{"formula": "In3PAsSb", "sg": "Imm2, orthorhombic", "xc": "DFT-PBE", "remark": "without LO-TO splitting", "highest phonon wavenumber at q = 0 (without LO–TO splitting) [1/cm]": 272}
{"formula": "Nb2Mo3", "sg": "C2/m, monoclinic", "xc": "MACE-MPA-0 (machine-learned potential)", "remark": "without LO-TO splitting", "highest phonon wavenumber at q = 0 (without LO–TO splitting) [1/cm]": 242}
{"formula": "Fe2CoPd", "sg": "P4/mmm, tetragonal", "xc": "PET-OMat-S (machine-learned potential)", "remark": "without LO-TO splitting", "highest phonon wavenumber at q = 0 (without LO–TO splitting) [1/cm]": 244}
{"formula": "Fe2Co5", "sg": "C2/m, monoclinic", "xc": "PET-OMat-S (machine-learned potential)", "remark": "without LO-TO splitting", "highest phonon wavenumber at q = 0 (without LO–TO splitting) [1/cm]": 275}
{"formula": "ordered ZnS0.8Se0.2", "sg": "R3m, rhombohedral", "xc": "Stillinger-Weber (force field)", "remark": "without LO-TO splitting", "highest phonon wavenumber at q = 0 (without LO–TO splitting) [1/cm]": 467}
{"formula": "ordered InTe0.5Se0.5", "sg": "R3m, rhombohedral", "xc": "MACE-MPA-0+D3(BJ) (machine-learned potential)", "remark": "without LO-TO splitting", "highest phonon wavenumber at q = 0 (without LO–TO splitting) [1/cm]": 206}
{"formula": "MgGePAs", "sg": "R3m, rhombohedral", "xc": "PET-OMat-S (machine-learned potential)", "remark": "without LO-TO splitting", "highest phonon wavenumber at q = 0 (without LO–TO splitting) [1/cm]": 333}
{"formula": "ordered In0.4Ga0.2Al0.4P", "sg": "Cm, monoclinic", "xc": "PET-OMat-S (machine-learned potential)", "remark": "without LO-TO splitting", "highest phonon wavenumber at q = 0 (without LO–TO splitting) [1/cm]": 423}
{"formula": "CaMgTe2", "sg": "P3m1, trigonal", "xc": "PET-OMAD-S (machine-learned potential)", "remark": "without LO-TO splitting", "highest phonon wavenumber at q = 0 (without LO–TO splitting) [1/cm]": 238}
{"formula": "ordered Cd0.5Zn0.5Br2", "sg": "C2/m, monoclinic", "xc": "PBE+D3(BJ)", "remark": "without LO-TO splitting", "highest phonon wavenumber at q = 0 (without LO–TO splitting) [1/cm]": 176}
{"formula": "PtNiCu2", "sg": "Pmm2, orthorhombic", "xc": "DFT-PBEsol", "remark": "without LO-TO splitting", "highest phonon wavenumber at q = 0 (without LO–TO splitting) [1/cm]": 250}
{"formula": "MoSiC2", "sg": "P63mc, hexagonal", "xc": "DFT-PBEsol", "remark": "without LO-TO splitting", "highest phonon wavenumber at q = 0 (without LO–TO splitting) [1/cm]": 778}
{"formula": "In2Ga2AlAs5", "sg": "R3m", "xc": "PET-OMAD-S (machine-learned potential)", "remark": "without LO-TO splitting", "highest phonon wavenumber at q = 0 (without LO–TO splitting) [1/cm]": 354}
{"formula": "Cu2GaBi", "sg": "P-6m2, hexagonal", "xc": "SevenNet-l3i5 (machine-learned potential)", "remark": "without LO-TO splitting", "highest phonon wavenumber at q = 0 (without LO–TO splitting) [1/cm]": 217}
{"formula": "FeCoPd2", "sg": "Pmmm, orthorhombic", "xc": "EAM (force field)", "remark": "without LO-TO splitting", "highest phonon wavenumber at q = 0 (without LO–TO splitting) [1/cm]": 252}
{"formula": "HfSnS4", "sg": "Imma, orthorhombic", "xc": "PET-OMat-S (machine-learned potential)", "remark": "without LO-TO splitting", "highest phonon wavenumber at q = 0 (without LO–TO splitting) [1/cm]": 324}